Calculated properties

1. surface reaction RhCl(PF₃)₂(ads) + Al(ads) → Rh(PF₃)₂(ads) + AlCl(ads) on Rh(100): r2SCAN+rVV10//rev-vdW-DF2 (remark: the same calculation in rev-vdW-DF2 missed its lab check; a bond is so stretched that an adsorbate may be little more than its pieces; the barrier may be far too high, as the path may not begin at the reactant's lowest pose) activation barrier with respect to the separately adsorbed reactants 0.63 eV
2. reaction Ir(MeCp)* + O* → Ir(cyclo[C(CH2)CHCHCHCH])* + OH* on Ir(100): optB88-vdW//rev-vdW-DF2 (remark: the same calculation in rev-vdW-DF2 missed its lab check) activation barrier with respect to the separately adsorbed reactants 1.05 eV